## barium yttrium copper oxide BaYCu<sub>2</sub>O<sub>5</sub> (space group Cmcm)
r2SCAN results
mass that the first step gives off as O2: 1.7 %

## cesium neodymium bismuth oxide Cs<sub>2</sub>NdBiO<sub>5</sub> (space group Imma)
r2SCAN results
mass that the first step gives off as O2: 1.5 %

## sodium barium copper oxide NaBa<sub>2</sub>CuO<sub>4</sub> (space group P4/mmm)
r2SCAN results
mass that the first step gives off as O2: 3.8 %

## tetragonal SrZrO<sub>3</sub> (space group I4/mcm)
r2SCAN results
mass that the first step gives off as O2: 18.8 %

## barium platinate (BaPtO₃) (space group P6₃/mmc)
r2SCAN results
mass that the first step gives off as O2: 3.2 %